Calculated properties

At the r2SCAN meta-GGA level, Rh4C (space group R-3m, No. 166) (spin-unpolarized) shows a volumetric mass density of 11.29 g/cm³, a cohesive energy (E_coh) of 5.58 eV per atom and a DOS at EF of 1.088 per eV per atom.

At the r²SCAN+rVV10 level, ScTe5 (space group Cmcm, No. 63) shows a net spin moment of 0.00 μB per atom.

According to r2SCAN meta-GGA, PbLi3 (111) (space group Fm-3m, No. 225) (remark: on (111), O next to Li, H to Li and Pb) has a H2O dissociation barrier relative to the adsorbed molecule at the r2SCAN level of 0.41 eV, a r2SCAN saddle-point energy for H2O dissociation of -0.42 eV and a r2SCAN energy of H2O fragments coadsorbed on neighboring sites of -1.63 eV.

At the r2SCAN meta-GGA level, a dilute solid solution of sulfur in VTa2C2 (space group R-3m, No. 166) shows a C-site substitutional solution enthalpy of S of 0.69 eV, an enthalpy of solution of S substituting for C at the solubility limit of 2.80 eV and a relaxation volume of S on the C site of 8.9 Å^3.

According to r2SCAN meta-GGA, CuLaSe2 (space group P21/c, No. 14) has a net spin moment of 0.00 μB per atom.

According to r2SCAN meta-GGA, InHo2Se (space group Cmcm, No. 63) has a G-modulus of 39 GPa and a modulus of elasticity of 100 GPa.

According to DFT-LDA, a neutral Pd vacancy in GaPd (space group P213, No. 198) has a total magnetic moment difference (cell with one vacancy minus perfect cell) of 0.00 μB.

At the HSE06 hybrid DFT level, TaCuTeO6 (space group C2/m, No. 12) (spin-unpolarized) shows an E_form of -1.43 eV per atom.

At the HSE06 hybrid DFT level, InAgZr (space group F-43m, No. 216) shows a calculated lowest direct bandgap of 0.26 eV and a calculated band gap in the presence of spin-orbit coupling of 0.12 eV.

According to HSE06 hybrid DFT, orthorhombic perovskite InYO3 has a minimum vertical separation between the two lowest conduction bands near the CBM (HSE06, up to 5 eV) of 2.26 eV.

At the r²SCAN+rVV10 level, GaCoLa2O6 (space group Pmma, No. 51) shows a cell volume per atom of 11.2 Å3/atom.

At the HSEsol level, Cd23Mg8SrSe32 (space group P-42m, No. 111) shows a calculated energy band gap of 1.98 eV.

According to r2SCAN meta-GGA, ordered Ta0.25Nb0.75 (space group Fm-3m, No. 225) has a cell volume per atom of 18.0 Å3/atom.

At the r2SCAN meta-GGA level, Ru2W (116) (space group I41/amd, No. 141) shows a work function φ of 4.95 eV.

At the r2SCAN meta-GGA level, the (31-1) surface of Ta2Nb2C3 (space group C2/m) shows an adsorption energy E_ads of F at the r2SCAN level of -1.544 eV.

At the an optimally tuned hybrid (PBE-based, with a spin-orbit correction) level, HfBiSrKO6 (space group F-43m, No. 216) shows a min. direct gap minus Eg (optimally tuned hybrid DFT) of 0.05 eV.